Calculated properties

- the reaction N(CH3)2* → CH3NCH2* + H* on Mo(321): r²SCAN+rVV10//rev-vdW-DF2 (remark: the same calculation in rev-vdW-DF2 missed its lab check) activation barrier from the adsorbed reactant 0.48 eV
- gaseous NbCl4(NHtBu): PBE0-D3(BJ) dipole moment 4.97 D, HOMO energy -8.17 eV, theoretical HOMO-LUMO gap 4.60 eV, zero-point energy 376.0 kJ/mol, standard entropy at 298 K 516 J/(mol K), harmonic wavenumber of the strongest infrared band 1223 cm-1
- Cu at the (11-23)[1-100] symmetric tilt grain boundary in hcp Ru, 1.21 solute atoms per nm²: PBEsol (remark: the same calculation in r2SCAN missed its lab check) segregation energy from its most stable site in bulk Ru (negative if bound) (most stable site) -0.67 eV
- gas-phase oxidative addition of H₂ to IrH(CO)₃ to form IrH₃(CO)₃: transition-state theory with Eckart tunneling on ωB97M-V//ωB97X-D3(BJ) (remark: this method missed its lab check on rates; may be far slower at low pressure) log10 of the rate constant in cm³ molecule⁻¹ s⁻¹ (100 °C, high-pressure limit) -11.3, log10 of the rate constant in cm³ molecule⁻¹ s⁻¹ (200 °C, high-pressure limit) -11.0, log10 of the rate constant in cm³ molecule⁻¹ s⁻¹ (300 °C, high-pressure limit) -10.9, log10 of the rate constant in cm³ molecule⁻¹ s⁻¹ (400 °C, high-pressure limit) -10.7
- β-gallium(III) oxide, carbon substituting for oxygen adjacent to a missing oxygen atom, most favourable atomic arrangement for each defect charge: HSE06 (remark: not checked against measurements) lowest principal value of the elastic dipole (positive if it expands the crystal) (charge +2, Fermi level at the valence band top) -1.0 eV, middle principal value of the elastic dipole (positive if it expands the crystal) (charge +2, Fermi level at the valence band top) 10.0 eV, highest principal value of the elastic dipole (positive if it expands the crystal) (charge +2, Fermi level at the valence band top) 15.0 eV
- a-SiO₂ (4.1 OH/nm²), bis(ethylcyclopentadienyl)ruthenium adsorbed on a full inhibitor layer of butanoic acid (bound by nPrCOOH + OH* → C4H7O2* + H2O; 3.4 per nm²), A = 1.45 nm² per cell: r²SCAN+rVV10 (remark: not checked against measurements; one patch of a glass that a learned potential made; the slab has a lower form) molecular adsorption energy (negative if bound) -0.85 eV
- gas-phase dissociation Mo(NtBu)2H2⁺ → Mo(NtBu)2H⁺ + H: ωB97M-V//ωB97X-D3(BJ) (remark: not checked against measurements) dissociation energy at 0 K 1.45 eV
- the gas-phase addition MoO2I2 + H2O → MoO(OH)2I2: ωB97X-D3(BJ) reaction entropy at 298 K and 1 bar -147.9 J/(mol K), zero-point contribution to the reaction enthalpy 7.8 kJ/mol
- gas-phase electron-impact dissociative ionization FeI₂ + e⁻ → I⁺ + FeI + 2e⁻: ωB97M-V//ωB97X-D3(BJ) (remark: not checked against measurements; includes a large, rough spin-orbit shift; a ground state's spin is unsure) thermochemical threshold energy at 0 K 13.75 eV
- HfZrO4 (Pc), interstitial H, net spin 0 μB at charge +1 and 1 μB at charge 0: DD-r²SCAN (remark: one charge is never the lowest (negative U)) transition level above valence band (+1/0) 5.66 eV, transition level below conduction band (+1/0) 0.67 eV
- silicon (Fd3̄m, #227), slip by 1/2[1-10] on (111), shuffle plane, 2% in-plane biaxial tension: PBEsol on r²SCAN geometries (remark: not checked against measurements) unstable stacking fault energy (also relaxed sideways) 1478 mJ/m²
- Zn at the Mo(110)/α-Al₂O₃(0001) coincidence interface with Al-terminated α-Al₂O₃, one solute atom per 0.77 nm², with Al₂O₃ strained 2.4% and -3.9% to fit a 11:4 surface-cell match at 7.1° rotation: r2SCAN (remark: this method missed its lab check; an idealized interface, with no sites tried inside the Al2O3; the cell's two interfaces act on each other across the thin layer) Rice-Wang change in the work of separation per solute atom (negative if embrittling) (solute on the Mo fracture surface) -0.45 eV, change in the work of separation per area (solute on the Mo fracture surface) -0.09 J/m²